Computed values

* zinc silicon diphosphide (Pna21), ε_[100] = +1.5%, uniaxial: DFT (PBEsol) volume 19 Å³/atom
* CoNiIn12 (I4/mmm), -0.75% biaxial strain in the (110) plane: DFT (PBEsol) (remark: doubtful) energy relative to the unstrained cell 0.880 meV/atom